Computed values

According to r2SCAN molecular dynamics, the Si PKA in Si in Fd-3m, cubic (individual trajectory, 144-atom cell, T = 0 K, struck atom bound to 4 Si atoms and given 10.9 eV of kinetic energy, directed about 3° from [-1-1-1] and 69° from the direction of a bonding partner, Si atom 4.0 Å forward along the recoil axis at a lateral offset of 2.0 Å) has a kinetic energy of the primary knock-on atom at 3.92 fs of 10.34 eV, a kinetic energy of the primary knock-on atom at 5.26 fs of 10.00 eV, a kinetic energy of the primary knock-on atom at 8 fs of 9.27 eV, a kinetic energy of the primary knock-on atom at 10.84 fs of 8.58 eV, a kinetic energy of the primary knock-on atom at 16.87 fs of 7.38 eV and a kinetic energy of the primary knock-on atom at 25.13 fs of 5.75 eV.
At the r2SCAN molecular dynamics level, the Al PKA in AlN in P6_3mc, hexagonal (B4 (wurtzite) structure, knock-on atom with 4 bonds to N, 192-atom box at 0 K, impulse about 3° from directly away from one first neighbour and 67° from directly towards a first neighbour, at 72° to the c axis, Al atom at forward distance 4.2 Å and lateral offset 1.3 Å, one simulation with 29.7 eV initial kinetic energy) shows a kinetic energy of the primary knock-on atom at 3.86 fs of 27.60 eV, a kinetic energy of the primary knock-on atom at 5.42 fs of 26.27 eV, a kinetic energy of the primary knock-on atom at 7.02 fs of 24.83 eV, a kinetic energy of the primary knock-on atom at 11.18 fs of 20.30 eV, a kinetic energy of the primary knock-on atom at 16.74 fs of 14.12 eV and a kinetic energy of the primary knock-on atom at 24.63 fs of 6.13 eV.
At the r2SCAN molecular dynamics level, the O PKA in SiO2 (α-quartz prototype, PKA CN = 2 (Si), N = 180 atoms, T = 0 K, v0 along [0.45 0.55 -1 -0.62], 48° to a PKA→neighbor bond, impact parameter b = 0.6 Å for O 4.5 Å downrange, E_PKA = 22.6 eV, single run) shows a kinetic energy of the primary knock-on atom at 311.69 fs of 0.12 eV.
According to r2SCAN molecular dynamics, the Mg PKA in MgO in Fm-3m, cubic (PKA coordinated by 6 O, 184-atom supercell, 0 K, recoil direction [-1 -0.15 0.14], 12° from the direction to a bonded neighbor, impact parameter 0.4 Å with the O atom 2.0 Å ahead, single trajectory, PKA energy 81 eV) has a kinetic energy of the primary knock-on atom at 34.13 fs of 1.18 eV, a kinetic energy of the primary knock-on atom at 52.39 fs of 0.69 eV, a kinetic energy of the primary knock-on atom at 76.65 fs of 0.49 eV, a kinetic energy of the primary knock-on atom at 114.34 fs of 1.62 eV, a kinetic energy of the primary knock-on atom at 173.14 fs of 0.05 eV and a kinetic energy of the primary knock-on atom at 257.46 fs of 0.06 eV.